Q: What does scalar-relativistic CCSD(T) give for an isolated system of one neutral lithium atom and one neutral boron atom (lowest-energy state found, with respect to the isolated atoms) (remark: not checked against measurements)?
A: The potential energy of interaction with the atoms 0.6 Å apart is 35.78 eV, the potential energy of interaction with the atoms 0.7 Å apart is 23.23 eV, the potential energy of interaction with the atoms 0.8 Å apart is 16.07 eV, the potential energy of interaction with the atoms 0.9 Å apart is 11.50 eV, the potential energy of interaction with the atoms 1 Å apart is 8.217 eV and the potential energy of interaction with the atoms 1.1 Å apart is 5.694 eV.

Q: What does PBE0-D3(BJ) give for the gas-phase reaction GaCl2(NHiPr) → GaHCl2 + HN=CMe2?
A: The imaginary frequency of the transition state (absolute value) is 728 cm-1, the d(C-H) of the breaking bond in the transition state is 1.639 Å, the d(Ga-N) of the breaking bond in the transition state is 1.954 Å and the internuclear distance of the partially formed Ga-H bond in the activated complex is 1.694 Å.

Task: estimate the r2SCAN result for vanadium diffusing interstitially in diamond-cubic germanium (path: the lowest for long-range travel, charge +1) (remark: this method missed its lab check).
Answer: energy barrier to migration with the cell volume changed hydrostatically by -1.5% 0.693 eV, energy barrier to migration with the cell volume changed hydrostatically by +1.5% 0.579 eV, lowest migration barrier over all orientations under -2% biaxial strain in the (001) plane 0.753 eV, lowest migration barrier over all orientations under +2% biaxial strain in the (001) plane 0.558 eV, lowest migration barrier over all orientations with uniaxial stress along [110] giving -1% strain 0.663 eV and lowest migration barrier over all orientations with uniaxial stress along [110] giving +1% strain 0.603 eV

Q: What does ωB97M-V/SMD//B3LYP-D4 give for the first transition state in the aqueous cleavage of the Si-N bond of SiF3-NHSiH3 (a cluster model of silicon nitride) by water (helped by F⁻) (3 further explicit waters, etchant at 1 mol/L, associative path; at this point: Si-F forms)?
A: The Wiberg bond order between the central Si and the leaving N is 0.86, the partial charge on the central Si from IAO population analysis is 2.06 e, the charge of the departing N atom in the intrinsic atomic orbital basis is -1.22 e and the Wiberg bond index of the forming Si–F bond is 0.04.

Task: estimate the r2SCAN on r2SCAN+rVV10 geometries result for an O atom (bonded to C, and to 2 Mo of the surface) of intact adsorbed tricarbonyl(2,3-dimethylbutadiene)ruthenium on O(2×1)/Mo(110) with threefold-hollow adsorption at θ_O = 0.5 (surface coverage 0.89 nm⁻²) (remark: at best metastable, as a reacted form is lower).
Answer: ground-state partial charge on O from Bader analysis -1.13 e, final-state Bader charge of O, including the core-hole charge -0.75 e and adsorbate's uptake of Bader electrons in response to core ionisation (overstates the charge transfer) 0.82

Task: estimate the ωB97M-V/C-PCM//B3LYP-D4 result for the aqueous cleavage of the Hf-O bond of Hf(OH)3-OZr(OH)3 (a cluster model of doped or mixed HfO2) by HF (plus 3 explicit H2O, etchant conc. 1 M, route beginning with attachment of the incoming group to the metal) (remark: this method missed its lab check; the metal has fewer neighbors than in many solids, so may react far more easily than its film; the metal may hold too few waters; ωB97M-V's barriers on metals are below measured ones; forms with a further bridge, which can be much lower, were left out).
Answer: maximum Gibbs energy rise from the reactants or any minimum to a later transition state at 25 °C 107.6 kJ/mol and log10 of the Eyring rate constant per bond (s⁻¹) at 25 °C and 1 M etchant -6.1

Q: What does r2SCAN+rVV10 give for SiMe3Cl adsorbed on Si0.5Ge0.5(100)-(2×1), with one Cl on each dimer atom (adsorbed without dissociation, 0.82/nm²) (remark: one random arrangement of the alloy)?
A: The net Bader charge of the adsorbate is 0.01 e and the adsorption-induced vacuum level shift is -0.12 eV.

Task: estimate the PBEsol with a finer k-mesh on r2SCAN+rVV10 geometries result for a capacitor stack at 0 V (film: wurtzite AlN (0001), both electrodes: N-terminated WN (0001)) (8 cation planes in the film, lattice mismatch taken up by straining the NiAs-type WN, sharp-interface monodomain model) (remark: the same calculation in r2SCAN+rVV10 missed its lab check; an electrode reconstructed; sensitive to spin; includes any change in the interface's bonding).
Answer: change in electron Schottky barrier height on polarization reversal (P away from minus toward the electrode) -0.08 eV